Simulation summary

According to r2SCAN meta-GGA, Ti3Co4Sn (P4/mmm) has a density of states at the Fermi level with spin-orbit coupling of 0.39 per eV per atom. At the r2SCAN meta-GGA level, MgPdCu4 (F-43m) shows an ε2 at 3 eV excluding the intraband (Drude) term of 9.7 and an ε2 at 5 eV excluding the intraband (Drude) term of 4.0. When NbB (B_f, Cmcm) is measured, the band gap is 0 eV (a metal, no gap). According to r2SCAN meta-GGA, NbB (niobium monoboride) (Pnma) has a calculated band gap Eg of 0.00 eV. As measured, GeO2 (phase not stated) has a cohesive energy of 5.01 eV per atom (heats of formation). As measured, GeO2 (tetragonal, P42/mnm) has a density of 6.3 g/cm³. According to r2SCAN meta-GGA, beta-quartz germanium dioxide has a distance to the convex hull of 134 meV per atom, an atomization energy per atom of 4.87 eV/atom and a crystal density of 3.55 g/cm3. At the r2SCAN meta-GGA level, RbHTeOF4 (C2/c) shows a C46 of 0.5 GPa. At the r2SCAN meta-GGA level, the 119Sn Mössbauer spectrum of La3Ir2Pd2Sn4 (Immm) shows an average isomer shift relative to CaSnO3 or SnO2 of 1.69 mm/s. According to r2SCAN meta-GGA, BaAgIn4 (Cmcm) has an ε2 at 0.5 eV excluding the intraband (Drude) term of 111, an ε2 at 0.75 eV excluding the intraband (Drude) term of 77, an ε2 at 1 eV excluding the intraband (Drude) term of 61, an ε2 at 1.25 eV excluding the intraband (Drude) term of 46, an ε2 at 1.5 eV excluding the intraband (Drude) term of 31 and an ε2 at 2 eV excluding the intraband (Drude) term of 17. According to r2SCAN+rVV10, SrCuCmSe3 (Cmcm) has a highest spin moment in any atom-centred sphere of 6.71 Bohr magnetons and a stabilization energy of the best altermagnetic state over the best competing magnetic state of -1.3 meV per magnetic atom. According to r2SCAN+rVV10, Pr3CBr5 (P-1) has a compression modulus of 24 GPa. According to r2SCAN meta-GGA, LaAg2Zn (Fm-3m) has a shortest Ag–Zn bond length of 3.06 Å and a shortest La–Ag bond length of 3.06 Å. At the r2SCAN meta-GGA level, Ca4Ni3Cu (Pmm2) shows an ε2 at 3 eV excluding the intraband (Drude) term of 8.8 and an ε2 at 5 eV excluding the intraband (Drude) term of 3.1. At the r2SCAN meta-GGA level, Ca4PtAu (P4/mmm) shows an ε2 at 0.5 eV excluding the intraband (Drude) term of 23, an ε2 at 0.75 eV excluding the intraband (Drude) term of 27, an ε2 at 1 eV excluding the intraband (Drude) term of 25, an ε2 at 1.25 eV excluding the intraband (Drude) term of 22, an ε2 at 1.5 eV excluding the intraband (Drude) term of 26 and an ε2 at 2 eV excluding the intraband (Drude) term of 16. At the r2SCAN meta-GGA level, TbNi9In2 (P4/mbm) shows a number of 5d electrons per terbium atom in filled states of 2.4, a Tb 5d-band center vs. EF (occupied states) of -2.83 eV, a number of 3d electrons per nickel atom in filled states of 8.8, a Ni 3d-band center vs. EF (occupied states) of -2.11 eV, a number of 5s electrons per indium atom in filled states of 1.2 and an In 5s-band center vs. EF (occupied states) of -6.80 eV. According to r2SCAN meta-GGA, Nb2WFe (P4/mmm) has a worst-axis resistivity scaling figure of merit ρ0 × λ of 9.17 ×10⁻¹⁶ Ω m² and a spin polarisation of the current of -25 %. At the r2SCAN meta-GGA level, Sr2Pt (Pnnm) shows a width of the photon-energy range with hyperbolic dispersion of 0.00 eV and an avg. Im ε_inter for λ from 800 to 2500 nm of 24. At the r2SCAN+SOC level, RbPb2IO6 (P21/c) shows a valence-band spin splitting Δv of 0.00 meV, a linear-in-k valence-band spin-splitting parameter of 0.00 eV Å, a conduction-electron spin splitting of 0.00 meV and a conduction-band spin-splitting constant α of 0.00 eV Å.